## LaYAg2Sn2 (P3m1)
DFT (r2SCAN) results
energy of formation: -0.7 eV per atom

## Cs3GeS3 (C2/m)
r2SCAN+rVV10 results
electron mass (at 9° from the normal to the ab plane): 0.62 m_e
electron mass (along b): 0.63 m_e
electron mass (at 9° from a): 1.3 m_e

## CaPd4Ga8 (I4/mmm)
DFT (r2SCAN) results
field gradient Vzz (Ca): 1.28 ×10²¹ V/m²
field gradient's asymmetry (Ca): 0.00
quadrupole coupling size (Ca): 1.27 MHz
highest NQR line (Ca): 0.271 MHz
field gradient Vzz (Pd): -3.90 ×10²¹ V/m²
field gradient's asymmetry (Pd): 0.22

## AgHfCl6 (C2/m)
r2SCAN+rVV10 results
nearest neighbours (Hf–Cl): 2.39 Å
nearest neighbours (Ag–Cl): 2.48 Å

## TlFe2SnCl8 (P1)
r2SCAN+U+rVV10 shifted to the HSE06 gap results
calculated onset above band gap: 0.79 eV
onset of direct absorption at 10 per μm: 3.82 eV
direct absorption at 589 nm: 0.00 per μm
efficiency of an ideal solar cell 0.5 μm thick by direct absorption: 5.3 %

## La3RhSn5 (P-62m)
DFT (r2SCAN) results
volume: 28 Å³ per atom

## V2Pd9Ag (P4/mmm)
DFT (r2SCAN) results
volume: 15 Å³ per atom

## Au3Bi5Sb (P31m)
r2SCAN+rVV10 results
mean Bader charge (Au): -0.71 e
mean Bader charge (Bi): 0.38 e
mean Bader charge (Sb): 0.25 e

## Y6Cu5Al (Cmmm)
DFT (r2SCAN) results
nearest neighbours (Y–Cu): 2.93 Å
nearest neighbours (Y–Al): 3.06 Å

## Li3FeHP2O8 (P-1)
r2SCAN+U results
calculated least direct gap: 3.68 eV

## Ti11Ir4Ga9 (Cmmm)
DFT (r2SCAN) results
states at Fermi level with spin-orbit coupling: 0.38 per eV per atom

## Ba2Mg3Sn4 (C2/m)
DFT (r2SCAN) results
energy of formation: -0.6 eV per atom

## Y2CuZn3 (Pmm2)
DFT (r2SCAN) results
states at the Fermi level: 0.72 per eV per atom

## La3Ni3Zn (Cmcm)
DFT (r2SCAN) results
elastic constant (C44): 21.3 GPa
elastic constant (C55): 0.6 GPa
elastic constant (C66): 12.7 GPa

## Ag2Al3 (P1)
DFT (r2SCAN) results
mean Bader basin volume (Ag): 19.9 Å³
mean Bader basin volume (Al): 14.1 Å³

## SrLuCuS3 (Cmcm)
r2SCAN shifted to the HSE06 gap results
refractive index at 589 nm (along a): 2.58
refractive index at 589 nm (along b): 2.50
refractive index at 589 nm (along c): 2.57

## TaRh2Ir (P4/mmm), 193Ir Mössbauer spectrum
DFT (r2SCAN) results
isomer shift against Ir metal (Ir): 0.89 mm/s

## rubidium tetrachloromanganate(II) (I4/mmm)
r2SCAN+U+rVV10 results
elastic constant (C11): 48.4 GPa
elastic constant (C12): 11.1 GPa
elastic constant (C13): 15.0 GPa
elastic constant (C33): 49.3 GPa
elastic constant (C44): 5.9 GPa
elastic constant (C66): 13.4 GPa

## BaPbTc2O8 (C2/m)
DFT (r2SCAN) results
sizes of spin moments (with spin-orbit coupling, Tc): 0.40 μB

## Hf4Mo2C3As3 (C2/c)
DFT (r2SCAN) results
energy of formation: -0.8 eV per atom

## Ba2CaCuMn2F14 (C2/c)
r2SCAN+U results
electrons per atom (filled shells, Ba 5p): 6.0
band centre from the valence band top (filled shells, Ba 5p): -10.47 eV
electrons per atom (filled shells, Cu 3d): 9.1
band centre from the valence band top (filled shells, Cu 3d): -3.18 eV
electrons per atom (filled shells, Mn 3d): 4.8
band centre from the valence band top (filled shells, Mn 3d): -3.69 eV

## ZrPdPtIn (F-43m)
DFT (r2SCAN) results
mean Bader basin volume (Zr): 13.2 Å³
mean Bader basin volume (Pd): 19.1 Å³
mean Bader basin volume (Pt): 22.9 Å³
mean Bader basin volume (In): 16.4 Å³

## SrSnSiS4 (P21/m)
DFT (r2SCAN) results
energy above hull: 44 meV/atom
cohesive energy: 4.25 eV/atom
density: 3.52 g/cm³
formation energy with spin-orbit coupling: -1.167 eV/atom

## CuMg2F6 (Cmce)
r2SCAN+U results
quadrupole coupling size (Mg): 7.72 MHz
highest NQR line (Mg): 2.25 MHz

## Sc3Mg3Pt2 (P-62m)
DFT (r2SCAN) results
volume: 20 Å³ per atom

## Y3CuIn5 (P-62m)
DFT (r2SCAN) results
states at the Fermi level per eV per atom of its element (Y 4d): 0.63
states at the Fermi level per eV per atom of its element (Cu 3d): 0.12
states at the Fermi level per eV per atom of its element (In 5s): 0.062
states at the Fermi level per eV per atom of its element (In 5p): 0.22

## KCuMoCl6 (C2/c)
r2SCAN+U+rVV10 results
field gradient Vzz (K): -1.55 ×10²¹ V/m²
field gradient's asymmetry (K): 0.06
quadrupole coupling size (K): 2.25 MHz
highest NQR line (K): 1.13 MHz
field gradient Vzz (Cu): -17.5 ×10²¹ V/m²
field gradient's asymmetry (Cu): 0.00

## NaCa2GaF8 (Cmmm)
hybrid DFT (HSE06) results
calculated least direct gap: 8.62 eV
calculated band gap with spin-orbit coupling: 8.57 eV

## CsNpTiTe5 (Pmma)
r2SCAN+rVV10 results
energy of formation: -1.1 eV per atom

## Tl2AuCl4 (P4/mmm)
r2SCAN+rVV10 results
hole mass (in the ab plane): 3.4 m_e

## TaNiRuPd (Pmmm)
DFT (r2SCAN) results
sizes of spin moments (with spin-orbit coupling, Ni): 0.44 μB
sizes of spin moments (with spin-orbit coupling, Ru): 0.24 μB
net spin moment (with spin-orbit coupling): 0.61 μB per formula unit

## K2Cd2Si2O7 (P-31m)
DFT (r2SCAN) results
mean Bader charge (K): 0.85 e
mean Bader charge (Cd): 1.36 e
mean Bader charge (Si): 3.30 e
mean Bader charge (O): -1.57 e